First-principles data

According to MACE-MPA-0 (machine-learned potential), AsBaCaH (P63mc, no. 186) has an elastic constant C44 of 24.92 GPa, a Poisson's ratio (Hill average) of 0.269, a longitudinal speed of sound in a polycrystal of 3.898 km/s, a transverse speed of sound in a polycrystal of 2.190 km/s and an elastic Debye temperature of 237.3 K.

According to PET-OMat-S (machine-learned potential), the Y-Mn-Co compound Y2MnCo3 (R-3m, no. 166) has an elastic constant C44 of 31.73 GPa, a Poisson's ratio (Hill average) of 0.331, a longitudinal speed of sound in a polycrystal of 4.602 km/s, a transverse speed of sound in a polycrystal of 2.314 km/s and an elastic Debye temperature of 309.8 K.

According to GGA-PBEsol, LiTaOsSn (F-43m) has an elastic constant C44 of 116.6 GPa, a Poisson's ratio (Hill average) of 0.299, a longitudinal speed of sound in a polycrystal of 4.802 km/s, a transverse speed of sound in a polycrystal of 2.573 km/s and an elastic Debye temperature of 342.6 K.

According to PET-MAD-S 1.6 (machine-learned potential), Al5CuS2Se6 (R3m, no. 160) has an elastic constant C44 of 36.20 GPa, a Poisson's ratio (Hill average) of 0.293, a longitudinal speed of sound in a polycrystal of 5.536 km/s, a transverse speed of sound in a polycrystal of 2.996 km/s and an elastic Debye temperature of 366.2 K.

At the PET-OMat-S (machine-learned potential) level, the zirconium molybdenum nickel silicide ZrMoNi2Si4 (P4mm, no. 99) shows an elastic constant C44 of 111.9 GPa, a Poisson's ratio (Hill average) of 0.289, a longitudinal speed of sound in a polycrystal of 6.429 km/s, a transverse speed of sound in a polycrystal of 3.502 km/s and an elastic Debye temperature of 480.4 K.

At the SevenNet-l3i5 (machine-learned potential) level, BLiSe2 (I-42d, no. 122) shows an elastic constant C44 of 29.26 GPa, a Poisson's ratio (Hill average) of 0.280, a longitudinal speed of sound in a polycrystal of 4.287 km/s, a transverse speed of sound in a polycrystal of 2.371 km/s and an elastic Debye temperature of 298.9 K.

At the MACE-MPA-0 (machine-learned potential) level, the Ta-Mn-Ga compound TaMnGa (I4mm, no. 107) (remark: doubtful: it relaxed to a cell whose proportions differ from the given one's by over 8%) shows an elastic constant C44 of 70.18 GPa, a Poisson's ratio (Hill average) of 0.342, a longitudinal speed of sound in a polycrystal of 3.997 km/s, a transverse speed of sound in a polycrystal of 1.957 km/s and an elastic Debye temperature of 268.8 K.

According to MACE-MPA-0 (machine-learned potential), the Mg-Zr compound Mg5Zr3 (I4/mmm, no. 139) has an elastic constant C44 of 63.68 GPa and a Poisson's ratio (Hill average) of 0.280.

At the SevenNet-0 (machine-learned potential) level, the Mn-Ni-Al compound MnNi2Al4 (R-3m, no. 166) shows an elastic constant C44 of 37.30 GPa, a Poisson's ratio (Hill average) of 0.345, a longitudinal speed of sound in a polycrystal of 6.005 km/s, a transverse speed of sound in a polycrystal of 2.922 km/s and an elastic Debye temperature of 411.0 K.

At the PET-OMat-S (machine-learned potential) level, MgZn5SeTe5 (P3m1) shows an elastic constant C44 of 15.60 GPa, a Poisson's ratio (Hill average) of 0.306, a longitudinal speed of sound in a polycrystal of 3.640 km/s, a transverse speed of sound in a polycrystal of 1.924 km/s and an elastic Debye temperature of 208.0 K.

According to PET-OMat-S+D3(BJ) (machine-learned potential), the lithium palladium bromide Li2PdBr6 (R-3, no. 148) has an elastic constant C44 of 5.91 GPa and a Poisson's ratio (Hill average) of 0.267.

At the MACE-MPA-0 (machine-learned potential) level, YLuSc2O6 (P-3m1) shows an elastic constant C44 of 80.61 GPa, a Poisson's ratio (Hill average) of 0.305, a longitudinal speed of sound in a polycrystal of 6.478 km/s, a transverse speed of sound in a polycrystal of 3.429 km/s and an elastic Debye temperature of 479.1 K.